crystal & case & theory & remark & mean phonon-defect scattering rate (1.5 THz) [ns⁻¹] & mean phonon-defect scattering rate (2 THz) [ns⁻¹] & mean phonon-defect scattering rate (3 THz) [ns⁻¹] & mean phonon-defect scattering rate (4 THz) [ns⁻¹] & mean phonon-defect scattering rate (6 THz) [ns⁻¹] \\
\hline
beta-Ga$_{2}$O$_{3}$ & $\mathrm{Ba_{Ga}}$, q = -1 defects at 1x10^20 cm^-3 on fourfold (tetrahedral) Ga sites, ignoring scattering from mobile carriers & HSE06 (partly with r²SCAN force constants) + T-matrix and Boltzmann transport & the same calculation in r2SCAN missed its lab check on dopants that give free carriers; the defect's scattering is probably a little low & 90 & 290 & 120 & 170 & 130 \\